Computed values

Fe3CoPt4Ni4 [Pmm2], -1% uniaxial strain along [100] | DFT-PBEsol | net magnetic moment μ: 1.3 μ_B/atom
ZnFeO2 [P4/mmm] | PW91 | net magnetic moment μ: 1.0 μ_B/atom
BaMn2Ga2O6 [I-42m] | PBE+U | net magnetic moment μ: 0.0 μ_B/atom
FePt2Ni [P4/mmm] | vdW-DF-C09 | net magnetic moment μ: 1.2 μ_B/atom
La2AuCoSb4 [P-4m2], biaxially strained by +1.5% in the (001) plane | WC | net magnetic moment μ: 0.2 μ_B/atom
TiTaO4 [P-4m2] | DFT-PBE | net magnetic moment μ: 0.2 μ_B/atom
CoBrCl, 2D form, +0.5% in-plane biaxial strain | PW91 | net magnetic moment μ: 1.0 μ_B/atom
NiAs-type CrSb [P63/mmc] | SCAN | net magnetic moment μ: 1.5 μ_B/atom
Sr3Os2MnO9 [Cmcm] | DFT (r2SCAN) | net magnetic moment μ: 0.0 μ_B/atom
NiAs-type CrAs [P63/mmc] | DFT-PBEsol | net magnetic moment μ: 1.1 μ_B/atom [measured: CrAs (zincblende, F-43m): saturation moment per atom 1.5 μB (film, 300 K, epitaxial on GaAs(001), field in plane, SQUID magnetometry)]
CsKCr2F8 [P4/nmm] | PBE+U | net magnetic moment μ: 0.0 μ_B/atom
MgSb2VO6 [R3] | DFT (r2SCAN) | net magnetic moment μ: 0.1 μ_B/atom